First-principles data

Sr2ZrAlO6 in Fm-3m by SCAN → formation enthalpy -3.30 eV per atom
RbNa2NbO4 in I-42m by DFT (LDA) → electron effective mass 0.65 m_e
tetragonal Ag2AlBSe4 in I-4 by DFT (PBEsol) → ΘD (elastic) 217.4 K
cubic calcium indium oxide CaIn2O4 in Fd-3m by hybrid DFT (HSE06) (remark: doubtful: it includes the strain energy of another functional's geometry) → formation enthalpy -2.04 eV per atom
tetragonal ordered CsK0.5Rb0.5Te in P-4m2 by r2SCAN+rVV10 → volume per atom 53.4 A^3/atom
MoIrPt in I4mm by DFT (r2SCAN) (remark: doubtful) → basal-plane ρe-ph at room temperature 9.881 uOhm cm, phonon-induced electrical resistivity in the c direction at room temperature 41.01 uOhm cm, electron-phonon interaction constant lambda 0.507, electronic mean free path ℓ at room temperature 6.720 nm
RbCdIrI2Br2Cl2 in P1 by BEEF-vdW → calculated energy gap 1.66 eV
orthorhombic potassium sodium silver telluride K3Na2AgTe3 in Amm2 by DFT (r2SCAN) → calculated energy gap 1.66 eV
tetragonal intermetallic TaW in P4/nmm by DFT (PBEsol) → electronic density of states near the Fermi level (within about 0.2 eV) 0.613 states/eV per atom, mean magnitude of the group velocity on the Fermi surface 7.097 10⁵ m/s, G_VRH 106.1 GPa, aggregate Young's modulus Y (VRH) 280.4 GPa, c11 421.6 GPa, c12 187.3 GPa
trigonal lanthanum titanium bismuth oxide LaTiBiO6 in P312, keeping the LaZrBiO6 lattice by DFT (PBEsol) (remark: without LO-TO splitting) → ω_max(Γ) 586 1/cm
rhombohedral B5BiP3Sb in R3m by PET-OMat-S (machine-learned potential) → G_VRH 93.38 GPa, aggregate Young's modulus Y (VRH) 222.9 GPa, c11 250.7 GPa, c12 57.11 GPa, c13 48.17 GPa, c33 284.7 GPa
Ni2In-type Co2Ge by MS1 → electronic density of states near the Fermi level (within about 0.2 eV) 0.753 states/eV per atom
NiO in R-3m, -1.5% uniaxial strain along [11-20] by DD-PBE0 → magnetic moment 0.00 μB/atom
orthorhombic magnesium tantalum nitride Mg2TaN3 in Cmc2_1 by PET-MAD-S 1.6 (machine-learned potential) → formation enthalpy -1.29 eV per atom
Sc2CoRu2Ir in C2/m by DFT (PBEsol) → formation enthalpy -0.47 eV per atom
Ti3Mo3IrAl in R3 by DFT (PBEsol) → volume per atom 15.1 A^3/atom